First-principles data

* Nb14VSn (P4/mmm): r2SCAN meta-GGA electron occupation of the 5p subshell per tin atom 2.9, occupied Sn 5p band centre relative to EF -3.37 eV
* Ga4Mn3LaO12 (Im-3, #204): r2SCAN+U electron occupation of the 4s subshell per gallium atom 0.5, gallium 4s band centre (filled states only, valence band top at zero) -5.88 eV, electron occupation of the 4p subshell per gallium atom 0.7, gallium 4p band centre (filled states only, valence band top at zero) -3.73 eV, electron occupation of the 2p subshell per oxygen atom 5.0, oxygen 2p band centre (filled states only, valence band top at zero) -2.26 eV
* KTaI6 (F-43m): r2SCAN+rVV10 electron occupation of the 3p subshell per potassium atom 6.0, potassium 3p band centre (filled states only, valence band top at zero) -13.79 eV, electron occupation of the 5d subshell per tantalum atom 3.6, electron occupation of the 5p subshell per iodine atom 5.3, iodine 5p band centre (filled states only, valence band top at zero) -1.85 eV
* Ga3Y5 (P4/ncc, #130): r2SCAN meta-GGA electron occupation of the 4d subshell per yttrium atom 1.9, occupied Y 4d band centre relative to EF -1.54 eV, electron occupation of the 4s subshell per gallium atom 1.2, occupied Ga 4s band centre relative to EF -6.23 eV, electron occupation of the 4p subshell per gallium atom 2.6, occupied Ga 4p band centre relative to EF -1.64 eV
* Zn2Pt2Pd5 (Cc, #9): r2SCAN meta-GGA electron occupation of the 4d subshell per palladium atom 9.4, occupied Pd 4d band centre relative to EF -2.62 eV, electron occupation of the 5d subshell per platinum atom 9.1, occupied Pt 5d band centre relative to EF -2.93 eV, electron occupation of the 3d subshell per zinc atom 10, occupied Zn 3d band centre relative to EF -6.98 eV
* OsF7 (P-1): r2SCAN+rVV10 electron occupation of the 5d subshell per osmium atom 4.5, osmium 5d band centre (filled states only, valence band top at zero) -6.83 eV, electron occupation of the 2p subshell per fluorine atom 5.3, fluorine 2p band centre (filled states only, valence band top at zero) -3.84 eV
* Sc3Cu2Zn7 (R-3m): r2SCAN meta-GGA electron occupation of the 3d subshell per scandium atom 2.1, occupied Sc 3d band centre relative to EF -1.56 eV, electron occupation of the 3d subshell per copper atom 9.8, occupied Cu 3d band centre relative to EF -3.20 eV, electron occupation of the 3d subshell per zinc atom 10, occupied Zn 3d band centre relative to EF -7.51 eV
* KGdCO3F2 (Fddd, #70): r2SCAN meta-GGA electron occupation of the 3p subshell per potassium atom 6.0, potassium 3p band centre (filled states only, valence band top at zero) -11.30 eV, electron occupation of the 5d subshell per gadolinium atom 1.1, gadolinium 5d band centre (filled states only, valence band top at zero) -3.96 eV, electron occupation of the 4f subshell per gadolinium atom 7.1, gadolinium 4f band centre (filled states only, valence band top at zero) -2.52 eV
* CuY2Ge3 (Pmm2, #25): r2SCAN meta-GGA electron occupation of the 4d subshell per yttrium atom 2.2, occupied Y 4d band centre relative to EF -2.56 eV, electron occupation of the 3d subshell per copper atom 9.7, occupied Cu 3d band centre relative to EF -3.79 eV, electron occupation of the 4s subshell per germanium atom 1.3, occupied Ge 4s band centre relative to EF -9.50 eV
* C20H40CoN4O12 (P-1, #2): r2SCAN+rVV10 electron occupation of the 2p subshell per carbon atom 2.7, carbon 2p band centre (filled states only, valence band top at zero) -6.58 eV, electron occupation of the 2p subshell per oxygen atom 4.8, oxygen 2p band centre (filled states only, valence band top at zero) -4.95 eV
* Al2GaIr2NiHf3 (Amm2, #38): r2SCAN meta-GGA electron occupation of the 4s subshell per gallium atom 1.1, occupied Ga 4s band centre relative to EF -7.05 eV, electron occupation of the 4p subshell per gallium atom 2.5, occupied Ga 4p band centre relative to EF -3.23 eV, electron occupation of the 3p subshell per aluminum atom 2.4, occupied Al 3p band centre relative to EF -3.25 eV
* Sn2Bi2Te2S3 (P-3m1, #164): r2SCAN+rVV10 electron occupation of the 5s subshell per tellurium atom 1.9, tellurium 5s band centre (filled states only, valence band top at zero) -11.07 eV, electron occupation of the 5p subshell per tellurium atom 4.3, tellurium 5p band centre (filled states only, valence band top at zero) -2.64 eV, electron occupation of the 3p subshell per sulfur atom 4.6, sulfur 3p band centre (filled states only, valence band top at zero) -3.33 eV